Computed values

rock salt zirconium(III) nitride, -2.25% biaxial strain in the (001) plane by WC → D(E) averaged from about 0.2 eV below to about 0.2 eV above E_F 0.311 states/eV per atom, mean carrier speed at the Fermi energy 10.63 10⁵ m/s, strain energy per atom 26.01 meV atom⁻¹, average in-plane stress (tensile positive) -16.76 GPa
rock salt scandium monoarsenide, -1% biaxial strain in the (001) plane by r²SCAN → D(E) averaged from about 0.2 eV below to about 0.2 eV above E_F 0.109 states/eV per atom, isotropically averaged Drude plasma energy 2.650 eV, free-carrier plasma energy in the ab plane 2.666 eV, unscreened plasma frequency along c 2.618 eV, (ρλ)_avg over directions 51.71 10⁻¹⁶ Ω m², in-plane ρ_0 × λ (⊥ c) 51.27 10⁻¹⁶ Ω m²
Nowotny–Juza lithium zinc nitride by GGA-PBEsol → G_H 93.06 GPa, modulus of elasticity (Hill average) 224.2 GPa, C11 291.9 GPa, C12 43.67 GPa, C44 76.65 GPa, highest phonon frequency at q = 0 for the cell used in the calculation 539.8 1/cm
NaBiS2 (space group R-3m) by GGA-PBEsol → theoretical density 5.244 g/cm³, avg. NN distance r_NN 2.841 Å, unit-cell edge length a 4.013 Å, c lattice constant 20.16 Å, mean distance between the bismuth site and the 6 closest atoms 2.819 Å